Simulation summary

Task: estimate the r2SCAN ΔSCF on r2SCAN+rVV10 geometries result for an N atom (bonded to 2 C and Zr; accepting an H bond from O; one of 3 alike) of intact adsorbed Zr(NMe2)4 on amorphous InGaZnO4 surface at a coverage of 6.9 OH per nm² (surface coverage 0.86 nm⁻²) (remark: its lab check passed, but had no case like this; one small patch, and a learned potential made the glass; the surface is metastable, as it has a lower form; at best metastable, as a reacted form is lower).
Answer: EB(N 1s) (adsorbate-free surface E_vac = 0, calibrated to one experimental line) 402.65 eV

Q: What does transition-state theory on optB88-vdW//r2SCAN+rVV10 give for the reaction O-[C3H9Si]* + Ir(acac)3 → O-Ir(acac)2* + [C3H9Si]acac (Ir(acac)3 = tris(acetylacetonato)iridium) at a full inhibitor layer of (dimethylamino)trimethylsilane (bound by SiMe3(NMe2) + H* → SiC3H9* + C2H7N; 2.8 per nm²), less one molecule per cell, on amorphous SiO2 with 4.1 OH per nm² (1.45 nm² cell, gas at 10 Pa) (remark: not checked against measurements; a higher saddle may lie on the way; one patch of a glass that a learned potential made; the slab has a lower form; with estimated vibrations)?
A: The base-10 logarithm of the unimolecular rate constant from the adsorbed state in s⁻¹ at 250 °C is -19.9.